Calculated properties

| compound | case | theory | remark | result |
|---|---|---|---|---|
| a-In<sub>2</sub>O<sub>3</sub> | In atom (bonded to 5 O; to 6 O without the defect; 3.74 Å from the defect) at interstitial H (charge -1; as a hydroxyl; nearest metals In at 2.6 Å, In at 2.7 Å, In at 2.7 Å, In at 2.8 Å and In at 2.9 Å) | r2SCAN | such values missed their lab check, which had only other elements; a learned potential made the glass; it may ionize in a larger cell; metals trap two of the electrons, and in HSE06 such forms are almost never as stable as charge +1 | quadrupole coupling C_Q of ¹¹⁵In 257 MHz; field-gradient asymmetry η 0.40 |
| amorphous In-Ga-Zn-O (In:Ga:Zn = 2:3:1) | In atom (bonded to 5 O at 2.08 to 2.20 Å), undefected host, quenched structure no. 1 | r2SCAN with semicore states | such values missed their lab check, which had only other elements; a learned potential made the glass | quadrupole coupling C_Q of ¹¹⁵In 185 MHz |
| amorphous In-Ga-Zn-O (In:Ga:Zn = 10:1:1) | In atom (bonded to 5 O; 3.73 Å from the defect) at interstitial H (charge -1; as a hydroxyl; nearest metals In at 2.6 Å, Ga at 2.7 Å, In at 2.7 Å, In at 3.1 Å and Zn at 3.2 Å) | HSE06 on r2SCAN geometries | such values missed their lab check, which had only other elements; a learned potential made the glass; metals trap two of the electrons, and in HSE06 such forms are almost never as stable as charge +1; includes a lasting rearrangement of the glass | quadrupole coupling C_Q of ¹¹⁵In -162 MHz |
| InGaZnO<sub>4</sub> (amorphous, low density, 5.53 g/cm³) | In atom (bonded to 5 O; 3.74 Å from the defect) at interstitial H (charge -1; as a hydroxyl; nearest metals Ga at 2.4 Å, Ga at 2.5 Å, Zn at 2.5 Å, Zn at 2.7 Å and In at 2.9 Å) | HSE06 on r2SCAN geometries | such values missed their lab check, which had only other elements; a learned potential made the glass; metals trap two of the electrons, and in HSE06 such forms are almost never as stable as charge +1; includes a lasting rearrangement of the glass | quadrupole coupling C_Q of ¹¹⁵In -172 MHz |
| amorphous InGaO_x (In/Ga = 3/1) | In atom (bonded to 4 O; to 5 O without the defect; 2.63 Å from the defect) at an O vacancy holding one H (charge +1; as H on metal; the missing O was bonded to 2 In and 1 Ga; nearest metals Ga at 1.8 Å, In at 2.6 Å, In at 2.6 Å, Ga at 2.9 Å and In at 3.6 Å) | HSE06 on r2SCAN geometries | such values missed their lab check, which had only other elements; a learned potential made the glass | quadrupole coupling C_Q of ¹¹⁵In -358 MHz |
| amorphous InZnO_x (In/Zn = 1/1) | In atom (bonded to 6 O; 3.75 Å from the defect) at interstitial H (charge +1; as a hydroxyl; nearest metals In at 2.3 Å, Zn at 2.5 Å, In at 2.6 Å, In at 2.6 Å and In at 2.9 Å) | LAK on r2SCAN geometries | such values missed their lab check, which had only other elements; a learned potential made the glass | quadrupole coupling C_Q of ¹¹⁵In 124 MHz |
| amorphous In-Ga-Zn oxide (In:Ga:Zn = 5:1:3) | In atom (bonded to 6 O at 2.11 to 2.32 Å), defect-free, quenched sample 2 | r2SCAN with semicore states | such values missed their lab check, which had only other elements; a learned potential made the glass | quadrupole coupling C_Q of ¹¹⁵In 206 MHz |
| amorphous In-Ga-Zn-O (In:Ga:Zn = 4:1:1) | In atom (bonded to 5 O at 2.04 to 2.16 Å), undefected host, quenched structure no. 1 | LAK on r2SCAN geometries | such values missed their lab check, which had only other elements; a learned potential made the glass | quadrupole coupling C_Q of ¹¹⁵In 154 MHz |
| amorphous In-Ga-Zn-O (In:Ga:Zn = 3:1:2) | In atom (bonded to 6 O at 2.08 to 2.53 Å), undefected host, quenched structure no. 3 | r2SCAN with semicore states | such values missed their lab check, which had only other elements; a learned potential made the glass | quadrupole coupling C_Q of ¹¹⁵In 224 MHz |
| amorphous In-Ga-Zn-O (In:Ga:Zn = 4:2:3) | In atom (bonded to 5 O; 2.55 Å from the defect) at interstitial H (charge -1; as a hydroxyl; nearest metals In at 2.6 Å, In at 2.7 Å, In at 2.8 Å, In at 2.8 Å and Zn at 3.1 Å) | HSE06 on r2SCAN geometries | such values missed their lab check, which had only other elements; a learned potential made the glass; it may ionize in a larger cell; metals trap two of the electrons, and in HSE06 such forms are almost never as stable as charge +1; includes a lasting rearrangement of the glass | quadrupole coupling C_Q of ¹¹⁵In 383 MHz |
| amorphous In-Zn oxide (In:Zn = 2:1) | In atom (bonded to 6 O at 2.10 to 2.36 Å), defect-free, quenched sample 2 | r2SCAN | such values missed their lab check, which had only other elements; a learned potential made the glass | quadrupole coupling C_Q of ¹¹⁵In 211 MHz; field-gradient asymmetry η 0.32 |
| amorphous In-Ga oxide (In:Ga = 1:1) | In atom (bonded to 6 O; 2.92 Å from the defect) at an O vacancy holding two H (charge +2; as one H on metal and a hydroxyl; the missing O was bonded to 2 In and 1 Ga; nearest metals Ga at 1.9 Å, In at 2.3 Å, In at 2.3 Å, Ga at 3.6 Å and In at 3.7 Å) | r2SCAN | such values missed their lab check, which had only other elements; a learned potential made the glass | quadrupole coupling C_Q of ¹¹⁵In -195 MHz; field-gradient asymmetry η 0.32 |
| amorphous In-Ga-Zn-O (In:Ga:Zn = 2:2:1) | In atom (bonded to 6 O; 2.53 Å from the defect) at interstitial H (charge -1; as a hydroxyl; nearest metals Ga at 2.3 Å, In at 2.5 Å, In at 2.7 Å, In at 2.9 Å and Zn at 3.2 Å) | HSE06 on r2SCAN geometries | such values missed their lab check, which had only other elements; a learned potential made the glass; metals trap two of the electrons, and in HSE06 such forms are almost never as stable as charge +1 | quadrupole coupling C_Q of ¹¹⁵In -268 MHz |
| amorphous In-Ga-Zn-O (In:Ga:Zn = 1:2:1) | In atom (bonded to 5 O; 3.99 Å from the defect) at interstitial H (charge -1; as a hydroxyl; nearest metals In at 2.6 Å, Ga at 2.6 Å, In at 2.6 Å, Ga at 2.9 Å and Ga at 3.3 Å) | HSE06 on r2SCAN geometries | such values missed their lab check, which had only other elements; a learned potential made the glass; metals trap two of the electrons, and in HSE06 such forms are almost never as stable as charge +1; includes a lasting rearrangement of the glass | quadrupole coupling C_Q of ¹¹⁵In -167 MHz |
| amorphous In-Ga-Zn oxide (In:Ga:Zn = 5:1:6) | In atom (bonded to 5 O at 2.12 to 2.18 Å), defect-free, quenched sample 3 | LAK on r2SCAN geometries | such values missed their lab check, which had only other elements; a learned potential made the glass | quadrupole coupling C_Q of ¹¹⁵In -161 MHz |
| amorphous In-Ga-Zn-O (In:Ga:Zn = 3:1:1) | In atom (bonded to 6 O; 3.33 Å from the defect) at an O vacancy holding one H (charge -1; as H on metal; the missing O was bonded to 3 In; nearest metals In at 1.8 Å, In at 1.9 Å, In at 2.1 Å, Ga at 3.5 Å and In at 3.7 Å) | LAK on r2SCAN geometries | such values missed their lab check, which had only other elements; a learned potential made the glass; it may ionize in a larger cell; metals trap two of the electrons, and in HSE06 such forms are almost never as stable as charge +1 | quadrupole coupling C_Q of ¹¹⁵In -316 MHz |